formula  case  functional  remark  result
gallium zinc oxide (amorphous, 2 Ga per 1 Zn)  Zn atom (bonded to 4 O; 3.35 Å from the defect) at an O vacancy (charge +2; the missing O was bonded to 2 Ga and 1 Zn; nearest metals Ga at 2.1 Å, Zn at 2.1 Å, Ga at 2.5 Å, Zn at 2.8 Å and Ga at 3.1 Å)  LAK on r2SCAN geometries  such values missed their lab check; a learned potential made the glass; includes a lasting rearrangement of the glass  QCC C_Q for Zn-67 -21.1 MHz
amorphous In-Zn oxide (In:Zn = 5:1)  In atom (bonded to 4 O; 3.24 Å from the defect) at an O vacancy (charge +2; the missing O was bonded to 3 In; nearest metals In at 2.3 Å, In at 2.5 Å, In at 2.8 Å, In at 3.2 Å and In at 3.2 Å)  HSE06 on r2SCAN geometries  such values missed their lab check, which had only other elements; a learned potential made the glass  ¹¹⁵In quadrupolar coupling constant C_Q 280 MHz
BPSG with an atomic ratio B:P:Si = 3:2:14 (modeled as Si$_{28}$B$_{6}$P$_{4}$O$_{75}$)  reaction P=O + H2 → P(H)-OH of one molecule with one P=O bond, at one 1.46 Å bond picked for a low transition state, with the attacked P bonded to O at 1.46, O at 1.56, O at 1.57 and O at 1.58 Å, and the double bond's O to 1 P  PBE0-D3(BJ) on r2SCAN+rVV10 geometries  the glass is a bond-switching model  calculated Γ-point band gap of the cell before the molecule is introduced 7.63 eV; calculated cell bandgap at the Γ point with the molecule adjacent, prior to reaction 7.76 eV; calculated HOMO–LUMO gap of the product cell at Γ 7.38 eV
N-Ga2Al dangling bond near the polar Al$_{0.25}$Ga$_{0.75}$N/Si$_{3}$N$_{4}$ interfaces  0.8 Å into the Al0.25Ga0.75N from interface 2, the N face, (000-1), of Al0.25Ga0.75N against Si3N4, total charge 0, reaction: N-H → bare N + H on a nearby anion  HSE  one path at one site in one model; not checked against measurements  forward barrier height 1.86 eV; reverse activation energy 0.92 eV; energy of reaction (final minus initial state) 0.94 eV
hydroxylated α-Al$_{2}$O$_{3}$(0001) (15.3 bridging OH/nm²)  loss peak (mostly the O-H stretch of hydrogen-bonded OH bonded to two Al) in the infrared difference spectrum (after less before, reacting groups only, field normal to the surface, 20 cm-1 line width) of the step O-SiMe3* + TiCl4 → O-TiCl3* + SiMe3Cl (earlier: SiMe3(NMe2) binds at O-H and loses NMe2 as HNMe2), simulation cell of 1.4 nm²  r2SCAN+rVV10  such values missed their lab check in r2SCAN+rVV10; the product may have lower forms  vibrational frequency in the harmonic approximation 3861 cm⁻¹
the reaction CF4* → CF3* + F* on Rh(100)  -  harmonic transition-state theory on rev-vdW-DF2  this method missed its lab check on barriers; the program warned about an electronic state  log10 k$_{f}$(200 °C) in s⁻¹ -4.8; log10 k$_{f}$(300 °C) in s⁻¹ -1.6; log10 k$_{f}$(400 °C) in s⁻¹ 0.7; log10 k$_{b}$ (s⁻¹ per site, unit coverages) at 300 °C -5.5; log10 of the reactive sticking coefficient at 300 °C -15.1
H interstitial in amorphous In-Mg-O (In:Mg = 5:1)  number of atoms: 145, sample index: 3, Fermi level: CBM, reference: ½H$_{2}$  HISS  a learned potential made the glass; the activation energy is too high, to judge by measurements on In-Ga-Zn oxides  E$_{form}$,min + E$_{mig}$ (long-range), charge +1 0.29 eV
an extra Mo atom in amorphous SiO2 of low density  Fermi level at mid-gap  r2SCAN+rVV10 on r2SCAN geometries  not checked against measurements; the glass is a bond-switching model; a higher charge may be more stable  most stable charge state 1 e